{"formula": "CuAgP4", "sg": "P21/c", "case": "temperature: 300", "xc": "DFT (r2SCAN)", "largest eigenvalue of κ_lat (r2SCAN, phonon BTE, T = 300 K) [W/mK]": 1.28, "average LTC at 300 K excluding isotope scattering, from r2SCAN Boltzmann transport calculations [W/mK]": 1.05, "r2SCAN BTE 4ph share of heat-carrying phonon scattering at T = 300 K [%]": 17.0, "cutoff MFP giving half of the total lattice thermal conductivity at 300 K by the BTE with the r2SCAN meta-GGA [nm]": 17.9, "aa component of the lattice thermal conductivity tensor at 300 K (BTE with r2SCAN force constants) [W/mK]": 0.97, "b-axis lattice thermal conductivity at 300 K from the Boltzmann transport equation with r2SCAN [W/mK]": 1.08}
{"formula": "rock-salt CaO", "case": "temperature: 300", "xc": "DFT (r2SCAN)", "largest eigenvalue of κ_lat (r2SCAN, phonon BTE, T = 300 K) [W/mK]": 28.24, "average LTC at 300 K excluding isotope scattering, from r2SCAN Boltzmann transport calculations [W/mK]": 29.46, "r2SCAN BTE 4ph share of heat-carrying phonon scattering at T = 300 K [%]": 10.0, "cutoff MFP giving half of the total lattice thermal conductivity at 300 K by the BTE with the r2SCAN meta-GGA [nm]": 33.4, "aa component of the lattice thermal conductivity tensor at 300 K (BTE with r2SCAN force constants) [W/mK]": 28.24, "b-axis lattice thermal conductivity at 300 K from the Boltzmann transport equation with r2SCAN [W/mK]": 28.24, "measured": "thermal conductivity = 13.9 W/(m K) (ceramic, pore-free)"}
{"formula": "LiMgAlF6", "sg": "P4_2nm", "case": "temperature: 300", "xc": "DFT (r2SCAN)", "largest eigenvalue of κ_lat (r2SCAN, phonon BTE, T = 300 K) [W/mK]": 7.26, "average LTC at 300 K excluding isotope scattering, from r2SCAN Boltzmann transport calculations [W/mK]": 7.14, "r2SCAN BTE 4ph share of heat-carrying phonon scattering at T = 300 K [%]": 8.0, "cutoff MFP giving half of the total lattice thermal conductivity at 300 K by the BTE with the r2SCAN meta-GGA [nm]": 20.2, "aa component of the lattice thermal conductivity tensor at 300 K (BTE with r2SCAN force constants) [W/mK]": 7.26, "b-axis lattice thermal conductivity at 300 K from the Boltzmann transport equation with r2SCAN [W/mK]": 7.26}
{"formula": "BaSe2", "sg": "C2/c", "case": "temperature: 300", "xc": "r2SCAN+rVV10", "largest eigenvalue of κ_lat (r2SCAN, phonon BTE, T = 300 K) [W/mK]": 1.13, "average LTC at 300 K excluding isotope scattering, from r2SCAN Boltzmann transport calculations [W/mK]": 0.99, "r2SCAN BTE 4ph share of heat-carrying phonon scattering at T = 300 K [%]": 13.7, "cutoff MFP giving half of the total lattice thermal conductivity at 300 K by the BTE with the r2SCAN meta-GGA [nm]": 16.6, "aa component of the lattice thermal conductivity tensor at 300 K (BTE with r2SCAN force constants) [W/mK]": 0.86, "b-axis lattice thermal conductivity at 300 K from the Boltzmann transport equation with r2SCAN [W/mK]": 0.97}